Simulation summary

In the lab, unstrained LiNbO3 (R3c) shows a smallest direct gap of 3.9 eV (single crystal, 298 K, direct transition). When trigonal LiNbO3 (+1.6% strain applied along the [0001] axis) is calculated with HSE06@PBE, the theoretical minimum direct energy gap is 5.457 eV.